Simulation summary

When a S substitutional on O in monoclinic ZrO2 (charge -1, spin 1/2, on the O site with 3 Zr at a mean 2.09 Å, about C1 symmetry, nucleus: Zr with 6 O at 2.15 to 2.29 Å and 1 S at 2.42 Å, with the most spin) is calculated with r2SCAN on HSE06 geometries (remark: not checked against measurements), the ⁹¹Zr quadrupole coupling constant CQ is 19.5 MHz.